formula  symmetry  system  theory  remark  result
the reactant complex of the gas-phase protolysis Ti(CH3CH(CH3)O)4 + HCOOH → Ti(CH3CH(CH3)O)3(HCOO) + CH3CH(CH3)OH  -  singlet  ωB97M-V//ωB97X-D3(BJ)  not checked against measurements  H − H(separated reactants) at 298 K -66.6 kJ/mol
gold  Fm-3m, #225  Sn_Au at the (111) CTB, relative to the bulk site  r2SCAN (VASP)  not checked against measurements  site energy ΔE in a hexagonal (ABA) stacking environment, 0.0 Å from the central plane of the planar defect -0.047 eV; E_seg (cubic stacking, 2.4 Å from the fault midplane) -0.032 eV; E_seg (cubic stacking, 4.8 Å from the fault midplane) -0.003 eV
interstitial Cl in amorphous In-Ga-Zn-O with an In:Ga:Zn atomic ratio of 1:4:1  -  averaged across sites, E_F at the CBM, relative to half the Cl2 energy  HSE06 (relaxed in HSE06)  a learned potential made the glass; not checked against measurements  energy required to form the defect in charge state -1 -0.95 eV
pair of parallel-oriented MoSi2N4 septuple layers stacked AbBcBbA BcCaCcB from bottom to top  -  compressive normal stress of 2 GPa across the layers, letters run bottom to top, capital letters denote anions  rev-vdW-DF2  not checked against measurements  VBM relative to the vacuum level above -5.318 eV; conduction band edge E_c relative to the vacuum level on the upper side -3.814 eV
hexagonal La2O3  P-3m1  Co on La's site, net spin 5 μB at charge +1 and 4 μB at charge 0  HSE06  such values missed their lab check  reorganisation energy λ for q = +1, starting at the q = 0 equilibrium geometry 1.06 eV; HR factor, q = +1, starting at the q = 0 geometry 28; effective harmonic phonon energy of the q = +1 potential energy curve in the +1/0 configuration coordinate diagram 32 meV; reorganisation energy λ for q = 0, starting at the q = +1 equilibrium geometry 1.11 eV; HR factor, q = 0, starting at the q = +1 geometry 31; effective harmonic phonon energy of the q = 0 potential energy curve in the +1/0 configuration coordinate diagram 31 meV
interstitial H2 in amorphous InGaZnO_x (In:Ga:Zn = 2:2:1)  -  mean over near-void sites  r2SCAN + transition-state theory  a learned potential made the glass; not checked against measurements  log10 of the lowest-barrier hop's rate per second, charge 0, H2 moving to another site, at 100 °C 4.0; log10 of the lowest-barrier hop's rate per second, charge 0, H2 moving to another site, at 250 °C 6.5; log10 of the lowest-barrier hop's rate per second, charge 0, H2 moving to another site, at 400 °C 7.8
initially bare Ge(100), with buckled dimers (p(2×2)), then modified (added F: 4.7 per nm²)  -  recoil ejection of F from the surface, kick along the outward normal to the F atom, which has 1 F-Ge bond to the surface and is outermost, 1.28 nm² cell at 0 K  r2SCAN molecular dynamics  this method missed its lab check on differences between elements' cohesive energies  recoil ejection threshold 5.10 eV; recoil threshold energy normalised by the frozen-atom removal energy 1.09
pristine Al(111)  -  ordered monolayer of the sulfonic acid C6H6O3S (R-SO3H → RSO3* + ½ H2, R = phenyl), packing density 4.84 molecules/nm², 2 per supercell  r2SCAN+rVV10 on rev-vdW-DF2 geometries  not checked against measurements; a thicker slab binds a little more weakly  monolayer formation energy per molecule from the uncoated substrate and the vapor (negative values favorable) -2.31 eV
alpha-Al2O3  R-3c  Ge on Al's site next to N on O's site, in its lowest form at each charge  r2SCAN  the supercell may bias an open shell's anisotropy; not checked against measurements  minimum eigenvalue of the elastic dipole tensor P(q = +1), electron chemical potential at the VBM (positive for a defect that expands the host) 2.2 eV; intermediate principal value of the elastic dipole tensor (positive = expansive) for charge state +1, Fermi level at the VBM 5.3 eV; highest elastic dipole principal value for the defect with charge +1, Fermi level at the top of the valence band (expansion positive) 11.0 eV
a single W adatom on Cu(100) under 3% of biaxial compression  -  -  transition-state theory on r2SCAN+rVV10  not checked against measurements; the adatom is metastable, as it's lower once it enters or rearranges the surface; functionals disagree on its spin; the prefactor is assumed, and may be tenfold off  site-exchange rate per path with a top-layer atom, 25 °C 0.61 s⁻¹; site-exchange rate per path with a top-layer atom, 100 °C 210 s⁻¹; site-exchange rate per path with a top-layer atom, 250 °C 160000 s⁻¹; site-exchange rate per path with a top-layer atom, 400 °C 6.3e+06 s⁻¹
a 4-layer stack of WSi2N4 in AbBcBbA BcCaCcB CaAbAaC AbBcBbA stacking  -  sites lettered from the bottom, anions in capitals  optB86b-vdW  not checked against measurements; this method probably binds layers somewhat too strongly  per-interface interlayer cohesive energy 27.57 meV Å⁻²
zinc-blende Si0.5Ge0.5  -  P_Si-Va_Si pair, ordered compound, not a random alloy, M_tot(q = -2) = 1 μB, M_tot(q = -3) = 0 μB  HSE06  the same atoms are lower as another defect  total mass-weighted distortion ΔQ (-2/-3) 2.61 amu^½ Å; maximum atomic displacement between charge states -2 and -3 0.12 angstrom